DFT results

SiTeS (P21/c); AMSET without the carriers' screening of phonons (r2SCAN's bands fitted to HSE06's, with spin-orbit coupling); thermoelectric power from AMSET for 10¹⁹ holes/cm³ at 600 K 554 μV K⁻¹; Fröhlich scattering rate for holes in the pristine material at 600 K 171.1 per ps; ratio of POP to total scattering rate for holes in the pristine crystal at T = 600 K 62 %
In2AgAsTe2 (I-4m2); Boltzmann equation in r2SCAN+rVV10; proportion of κ_L due to wave-like phonon tunnelling at 300 K (Boltzmann equation, r2SCAN) 4.21 %; highest-to-lowest directional ratio of lattice thermal conductivity κ_l at 300 K obtained by solving the BTE with r2SCAN force constants 1.80; lattice thermal conductivity along the least conductive direction at 300 K (BTE, r2SCAN) 1.28 W m⁻¹ K⁻¹; mean relative phonon linewidth at 300 K (BTE, r2SCAN) 4.75 %; r2SCAN BTE lattice thermal conductivity at 300 K, averaged over x, y and z 1.97 W m⁻¹ K⁻¹
IrSc3O6 (R-3), (0001) slab; DFT-r2SCAN; γ_surf 1.43 J/m^2
Hf8C5 (R-3m); DFT-r2SCAN; rigidity modulus 115 GPa; elastic modulus 284 GPa
ScHf2Sb (Cmcm); Meep, on r2SCAN; wire-grid polarisation extinction ratio for 365 nm light 30.9 dB; wire-grid polarizer transmittance at 365 nm 65 %
SnRh2 (Pnma); r2SCAN, for the best-conducting or the mean polarisation (remark: above a zero of ε1 at 3.71 eV that is too damped to count); energy of the first plasmon for the polarisation of highest conductivity or averaged over polarisations 19.64 eV
Nd3GaO6 (Cmc21), (021) surface; DFT-r2SCAN; γ_surf 1.30 J/m^2
MgAg2SiTe4 (I-42m); DFT-r2SCAN; electronic dielectric permittivity ε_el (r2SCAN meta-GGA) 7.95
BaSrCeZrO6 (P-1); Boltzmann equation in r2SCAN; proportion of κ_L due to wave-like phonon tunnelling at 300 K (Boltzmann equation, r2SCAN) 34.30 %; highest-to-lowest directional ratio of lattice thermal conductivity κ_l at 300 K obtained by solving the BTE with r2SCAN force constants 1.16; lattice thermal conductivity along the least conductive direction at 300 K (BTE, r2SCAN) 1.48 W m⁻¹ K⁻¹; average frequency-normalised phonon broadening at 300 K at the r2SCAN level 5.2 %; r2SCAN BTE lattice thermal conductivity at 300 K, averaged over x, y and z 1.61 W m⁻¹ K⁻¹
Zn2CdMg2Se5 (Imm2); DFT-r2SCAN; crystallographic density D_x 4.51 g/cc; energy above the lowest-energy combination of other phases 14 meV/atom; cohesive energy E_c 3.08 eV atom⁻¹
Al7Cu2Ru (P4/mnc), (211) slab; DFT-r2SCAN; γ_surf 1.52 J/m^2
TiMgN2 (R-3m), (10-14) slab; r2SCAN+rVV10; IP 4.35 eV
ReZrGe (P-62m); DFT-r2SCAN; cell volume per atom 16.7 Å³ per atom
Zr3Y4O12 (P-1); r2SCAN+rVV10; net magnetic moment μ 0.00 μB/atom
CuAlSeS (I212121); perturbation theory (r2SCAN); high-frequency dielectric constant used as input to AMSET 6.5
Sr2K2Si2O7 (P-31m); r2SCAN with the gap of HSE06, with independent particles; largest principal refractive index in the long-wavelength limit 1.65; effective single-oscillator energy 12.6 eV
ZrPbO3 (R-3), (0001) slab; r2SCAN+rVV10; γ_surf 0.18 J/m^2
BeZn4S5 (I-4m2); ensemble Monte Carlo (on r2SCAN's valleys corrected by HSE06); relative decrease in electron velocity between the peak-velocity field and twice that field 17 %; peak electron drift velocity 1.72 10⁷ cm/s; field required for 90% of maximum electron velocity 68 kV/cm; MC-simulated electron mobility μ_n along the applied field 470 cm²/Vs; average carrier energy for electrons under a 100 kV/cm applied field 0.222 eV; electron ⟨v⟩ over the first 50 nm travelled at F = 100 kV/cm 1.752 10⁷ cm/s
pyrite-type SiN2; DFT-r2SCAN; cell volume per atom 7.3 Å³ per atom
Mo2CrLiO8 (P-1); Meep, on r2SCAN+U with the gap of HSE06; wire-grid polarisation extinction ratio for 248 nm light 7.8 dB; wire-grid polarizer transmittance at 248 nm 76 %
Bi2MgMnO6 (P21/c); DFT-r2SCAN; theoretical band-gap energy 1.70 eV
GeTe2 (P-3m1); optB86b-vdW; cell volume per atom 27.6 Å³ per atom
ErVO4 (I41/a); DFT-r2SCAN; crystallographic density D_x 6.80 g/cc; energy above the lowest-energy combination of other phases 23 meV/atom
Cs2SiS3 (C2/m); Boltzmann equation in the hybrid HSE06; mode-averaged relative phonon linewidth ⟨Γ/ω⟩ (HSE06 + BTE, 300 K) 8.33 %